FeCoPd<sub>4</sub>Mn<sub>10</sub> (C2/m); DFT (PBEsol) (remark: doubtful); average distance from the Mn site to its first coordination shell 2.504 Å